Computed values

formula  system  method  remark  result
the reaction CH2N* → HCN* + H* on Al-terminated θ-CuAl2(001) precovered with 8.2 N per nm²  1.46 nm² cell  optB88-vdW//rev-vdW-DF2  the same calculation in rev-vdW-DF2 missed its lab check on clean surfaces' barriers; the surface itself rearranges; the layer rearranges into a higher form than its reference, and a lower one may exist; the layer has a lower arrangement that the search missed; the search may have missed a lower arrangement of the layer; may include a further rebuilding of the surface  activation barrier from the adsorbed reactant 1.14 eV
InN (P63mc) with C on 6.25% of the In sites (2.0×10²¹ cm⁻³)  periodic array of neutral dopants, at the undoped r2SCAN lattice, site symmetry m, no spin-orbit coupling  TASK on r2SCAN geometries  not checked against measurements; the host is distorted throughout the cell  spectral weight kept by the unfolded band (at the Fermi surface) 57 %; share of the band on C (at the Fermi surface) 5.0 %; share of the band on the replaced atom before doping (at the Fermi surface) 2.4 %